Computed values

Compound; Symmetry; Case; Method; Calculated band gap [eV]
CaIrIn2; Cmcm; (001) surface, 8.0 Å film; HSE06 hybrid DFT; 0.00